Calculated properties

second transition state of the H₃PO₄ wet etch step cutting the Mo-N bond of MoO₂(OH)-NHMoO₂OH, a cluster standing in for the oxidised surface of molybdenum nitride, 3 further explicit waters, etchant at 1 mol/L, a path on which the metal first binds the new group; at this point: H transfer; ωB97M-V/SMD//B3LYP-D4; Mo-N Wiberg bond order (bond to the leaving group): 0.41; intrinsic atomic orbital (IAO) charge on the Mo center: 1.86 e; leaving-nitrogen IAO charge: -0.94 e